Simulation summary

Calculations on MgPtTeO6 (P312) (temperature: 300, grain: 20) with Boltzmann equation in PET-MAD (on a structure that the potential relaxed and DFT didn't) yield a free path beyond which half of the heat is carried at 300 K by the Boltzmann equation in a learned potential of 48.0 nm and a mean lattice thermal conductivity in grains of 20 nm at 300 K by the Boltzmann equation in a learned potential of 4.7 W/(m K).
Calculations on RbMgScF6 (F-43m) (temperature: 300) with Boltzmann equation in PET-MAD (on a structure that the potential relaxed and DFT didn't) yield a free path beyond which half of the heat is carried at 300 K by the Boltzmann equation in a learned potential of 6.5 nm.